{"formula": "HfZrSn", "sg": "P-62m", "case": "(10-10) surface, 13.3 Å film", "xc": "TM", "remark": "doubtful: it includes the strain energy of another functional's geometry", "E_surf [J/m2]": 2.1}